First-principles data

Within HSE06, SrLa₂Cu (space group P4mm) (remark: doubtful: it includes the strain energy of another functional's geometry) is found to have an E_f of 0.05 eV per atom.

Within SCAN+rVV10, LiCaZrAu (space group F-43m) is found to have an E_f of -0.31 eV per atom.

Within PET-OMat-S (machine-learned potential), TiRh (space group Cmmm) is found to have an E_f of -0.75 eV per atom. Measurements on TiRh (phase not stated) find a formation enthalpy of -143 kJ/mol, or -0.741 eV/atom (calorimetry at 1400 K, high-temperature mixing calorimetry).

Within PBEsol, CdZn₅STe₂Se₃ (space group Cm) is found to have an E_f of -0.56 eV per atom.

GaAlAs₂Sb₄ (space group Cm) was studied in PBEsol, where its E_f equals 0.03 eV per atom.

Sn₄As₇N (space group R3) was studied in HSE06, where its E_f equals 0.17 eV per atom.

Within PBEsol, CoAsTe (space group Pmn2₁) is found to have an E_f of -0.31 eV per atom.

InGa₅P₃As₃ (space group P3m1) was studied in MACE-MPA-0 (machine-learned potential), where its E_f equals -0.33 eV per atom.

LaYGa₂In₂ (space group P-3m1) was studied in PET-OMAD-S (machine-learned potential), where its E_f equals -0.54 eV per atom.

Within SevenNet-0 (machine-learned potential), InB3P3Sb (space group P3m1) is found to have an E_f of 0.11 eV per atom.

Within r2SCAN+rVV10, Ni₂Ta₄S₁₁O (space group Cm) (remark: doubtful: it includes the strain energy of another functional's geometry) is found to have an E_f of -1.02 eV per atom.

Within optB88-vdW, SrMg2Ag3 (space group P6/mmm) (remark: doubtful: it includes the strain energy of another functional's geometry) is found to have an E_f of -0.24 eV per atom.

Within MACE-MPA-0 (machine-learned potential), NaLi₂Se₂S₇ (space group Imm2) (remark: doubtful: it relaxed to a cell whose proportions differ from the given one's by over 8%) is found to have an E_f of -0.37 eV per atom.

Within HSE06, ScAg₄Al (space group F-43m) is found to have an E_f of -0.06 eV per atom.

Al2CTe (space group I-42d) was studied in r2SCAN, where its E_f equals -0.29 eV per atom.

Pd₃PtSn₄ (space group Pm) was studied in HSE06, where its E_f equals -0.68 eV per atom.

YPdAs (space group P6₃mc) was studied in RPA@r2SCAN, where its E_f equals -1.29 eV per atom.

Within HSE06, NbV2Au3 (space group P4/mmm) (remark: doubtful: it includes the strain energy of another functional's geometry) is found to have an E_f of 0.05 eV per atom.

Within optB88-vdW, Sc₂Ni₂Ge (space group Immm) (remark: doubtful: it includes the strain energy of another functional's geometry) is found to have an E_f of -0.68 eV per atom.

Cu₂PbS₂Se (space group Imm2) was studied in PBEsol, where its E_f equals -0.24 eV per atom.

CsRbThBaS₄ (space group P2/m) was studied in r2SCAN+SOC, where its E_f equals -2.09 eV per atom.

Within PBEsol, CsH2N (space group P1) is found to have an E_f of -0.39 eV per atom. In the lab, CsH2N (P4/nmm) shows a formation enthalpy of -28.2 kcal/mol, or -0.306 eV/atom (298 K).

Pd₅Al (space group C2/m) was studied in PBEsol, where its E_f equals -0.45 eV per atom.

Within MS1, ZrGeO4 (space group I41md) is found to have an E_f of -2.56 eV per atom.